Calculated properties

| compound | system | method | remark | atomic spin population (Voronoi partitioning) [electrons] |
|---|---|---|---|---|
| silicon (Si) | V_Si, charge +1, spin 1/2, about D2d symmetry, nucleus: Si with 4 Si at 2.34 to 2.39 Å, 2.35 Å from the atom with the most spin, mean of 8 alike | PBEsol on HSE06 geometries | the ground state is unsure; may not be the lowest state of this charge; not fully relaxed; not the lowest state that a search found | 0.019 |